Calculated properties

TaV$_{2}$Ga in P4/mmm, No. 123, $\mathrm{Pb_{Ga}}$ defect, 1 out of 8
functional: DFT (PBEsol)
energy of substitution: 1.75 eV

MgCd$_{4}$S$_{5}$ in Cm, No. 8, $\mathrm{Cl_{S}}$ defect (site 2 of 5), 1 out of 15
functional: LAK
remark: doubtful
total magnetization of the cell: 0.003 Bohr magnetons
largest local spin magnetic moment μ$_{spin}$: 0.000 Bohr magnetons

CaYRh4Sn2 in P-6m2
functional: PET-OMat-S (machine-learned potential)
B$_{0}$: 83 GPa

BaCaCdSb$_{2}$ in Cmc2$_{1}$, No. 36
functional: optB88-vdW
calculated maximum bandgap in the neighbourhood of the Fermi energy: 0.398 eV
calculated ε(lowest unoccupied) − ε(highest occupied): 0.398 eV

Ba$_{3}$SrCa$_{4}$Bi$_{4}$S$_{2}$ in Amm2, No. 38
functional: DFT (PBEsol)
enthalpy of mixing ΔH$_{mix}$ from the I4/mmm end members Sr$_{2}$Ca$_{2}$Bi$_{2}$S and Ba$_{2}$Ca$_{2}$Bi$_{2}$S: 1.815 meV per atom

AsAgSe$_{2}$ in R$\bar{3}$m, No. 166
functional: v2-sregTM
remark: doubtful: the gap is so narrow that the bands may be crossed or inverted
calculated band gap: 0.06 eV
lab value: AsAgSe2 (rocksalt (B1), Fm-3m): band gap = 0.9 eV

InGa$_{3}$TeSe$_{2}$S in Pm, No. 6
functional: r²SCAN+D3(BJ)
volumetric mass density: 4.961 g cm⁻³
mean nearest-neighbour (NN) spacing: 2.470 Å
lattice parameter along the a axis: 6.641 Å
lattice parameter b: 3.846 Å
c-axis lattice parameter: 8.722 Å
lattice parameter β (conventional cell): 105.4 deg

Mg$_{4}$Pt$_{2}$Ag$_{5}$Pd in Cm, No. 8
functional: HSE06 hybrid DFT
remark: doubtful: it includes the strain energy of another functional's geometry
heat of formation: -0.40 eV atom⁻¹

Ti$_{2}$Co$_{3}$NiGe$_{4}$ in C222, No. 21
functional: DFT (PBEsol)
heat of formation: -0.37 eV atom⁻¹

Ge$_{11}$C in C2, No. 5
functional: HSE06 hybrid DFT
calculated maximum bandgap in the neighbourhood of the Fermi energy: 0.542 eV
calculated ε(lowest unoccupied) − ε(highest occupied): 0.542 eV

Ba3Ga2Si2 in C2/m, Al substituting for Si, 1 in 10
functional: HSE06 hybrid DFT
DOS within ~0.4 eV of E$_{F}$: 0.336 states/eV per atom

KLiMnCl$_{6}$ in P312, No. 149, (11$\bar{2}$0)-oriented surface, t$_{film}$ = 6.2 Å
functional: HSE06 hybrid DFT
electron affinity: 5.77 eV

Ge$_{3}$Si$_{6}$C in Imm2, No. 44, neutral $\mathrm{C_{Ge}}$ defect (site 2 of 3), 50-site supercell, all Δμ = 0 relative to the elemental phases
functional: r2SCAN meta-GGA
defect formation enthalpy ΔH$_{f}$: 0.56 eV

NiCdF$_{6}$ in R$\bar{3}$, No. 148, neutral $\mathrm{Ni_{i}}$ defect, 32-atom supercell
functional: r2SCAN meta-GGA
total magnetization of the cell: 4.001 Bohr magnetons
largest local spin magnetic moment μ$_{spin}$: 1.677 Bohr magnetons

Zr$_{2}$PdNi$_{3}$Al$_{2}$ in P3m1, No. 156, $\mathrm{Ge_{Al}}$ defect (next to 3 Ni and 3 Pd), 1 out of 8
functional: DFT (PBEsol)
DOS within ~0.4 eV of E$_{F}$: 0.597 states/eV per atom

ScHf$_{2}$Rh$_{4}$Zn in R$\bar{3}$m, No. 166, (10$\bar{1}$0)-oriented surface, t$_{film}$ = 3.9 Å
functional: HSE06 hybrid DFT
WF: 3.73 eV